Within HSE06 on r2SCAN geometries, an O atom (bonded to 1 In, 2 Ga and 1 Zn; 3.33 Å from the defect) at an O vacancy holding one H (charge -1; as H on metal; the missing O was bonded to 2 In, 1 Ga and 1 Zn; nearest metals In at 1.6 Å, In at 2.0 Å, Zn at 2.2 Å, Ga at 3.3 Å and Ga at 3.4 Å) in amorphous InGaZnO4 (remark: such values missed their lab check; a learned potential made the glass; metals trap two of the electrons, and in HSE06 such forms are almost never as stable as charge +1) is found to have a NQCC C_Q for ¹⁷O of 3.24 MHz.